Cd3ZnS3Se (R3m) was studied in PBEsol, where its lowest zone-centre optic mode frequency (negative when imaginary) equals 49.11 1/cm.

Within r²SCAN, In2SrP2 (No. 166) is found to have an E_form of -0.78 eV/atom.

Within SCAN+rVV10, ordered Sn0.25Si0.75O2 (No. 10) is found to have a computed E_gap of 3.82 eV.

ordered ZnS0.25Te0.75 (No. 156) was studied in r2SCAN0, where its computed minimum direct band gap equals 2.331 eV.

ZnO2 (Pa-3) (+1% biaxial strain in the (110) plane, other dimensions held) was studied in GW (G₀W₀@HSE06), where its computed minimum direct band gap equals 5.632 eV.

Within PET-MAD-S 1.6 (machine-learned potential), MgZn3Se4 (P-43m) is found to have a lowest zone-centre optic mode frequency (negative when imaginary) of 72.67 1/cm.

Within r²SCAN, Mg2Cd3S2Se3 (R3m) (on the lattice of Mg2Zn3S2Se3) is found to have a mean clamped-ion dielectric constant of 5.210 and a static refractive index n(0) averaged over directions of 2.283.

ordered Hf0.25Ti0.75TaGe (No. 107) was studied in r2SCAN+SOC, where its DOS within ~0.4 eV of EF equals 0.527 states/eV per atom and its mixing energy relative to HfTaGe and TiTaGe in the P4/nmm structure equals 8.749 meV per atom.